First-principles data

1. Mo2Te6W [R3m]: HSE06+D3 magnetization M 0.0 Bohr magnetons per atom
2. PbMoO4 (lead(II) molybdate) [P4/nbm]: r²SCAN+rVV10 magnetization M 0.0 Bohr magnetons per atom
3. As2Ti3Zr [I4mm]: DFT-PBEsol magnetization M 0.0 Bohr magnetons per atom
4. SrGe2P2 [P42mc]: DFT (r2SCAN) magnetization M 0.0 Bohr magnetons per atom
5. Sc2GeSi2 [Pmmn]: DFT (r2SCAN) magnetization M 0.0 Bohr magnetons per atom
6. YPbSn2 [P4/mmm]: DFT (r2SCAN) magnetization M 0.0 Bohr magnetons per atom
7. CaMg2Cl6 [P-31m]: DFT (r2SCAN) magnetization M 0.0 Bohr magnetons per atom
8. Nd3TaO7 [Cmcm]: DFT (r2SCAN) (remark: 4f moments left out) magnetization M 0.0 Bohr magnetons per atom
9. Au4Cd2Sr [I4/mmm]: DFT (r2SCAN) magnetization M 0.0 Bohr magnetons per atom
10. BeMo2O7 [C2]: DFT (r2SCAN) magnetization M 0.0 Bohr magnetons per atom
11. BGe2IO3 [P321]: r²SCAN+rVV10 magnetization M 0.0 Bohr magnetons per atom
12. AsSeTh [P4/nmm]: DFT (r2SCAN) magnetization M 0.0 Bohr magnetons per atom